When an interstitial tantalum atom in cubic gallium monoarsenide (charge +2, spin 3/2, about Td symmetry, nucleus: As with 4 Ga at 2.45 to 2.46 Å, 6.34 Å from the atom with the most spin, mean of 24 alike) is calculated with r2SCAN on HSE06 geometries, the CQ(⁷⁵As) is 6.98 MHz and the N↑ − N↓ in the atom's Voronoi cell is 0.004 electrons.